near-interfacial V_O in an amorphous ZrO2/SiO2 bilayer, both layers amorphous (a-SiO2 side, 4.1 Å from interface 2, site with 2 Si nearest neighbors) was studied in HSE06 (remark: one site in one model; a metastable level; not converged with the cell's size; this method missed its lab check), where its vertical level above valence band of amorphous ZrO2 (charge +2 to +1) equals 5.23 eV, its relaxation energy after the vertical transition (charge +2 to +1) equals 2.15 eV, its vertical level above valence band of amorphous ZrO2 (charge +1 to +2) equals 0.79 eV, its relaxation energy after the vertical transition (charge +1 to +2) equals 2.29 eV and its mass-weighted displacement ΔQ between the charge states (+2/+1) equals 3.8 amu^½ Å.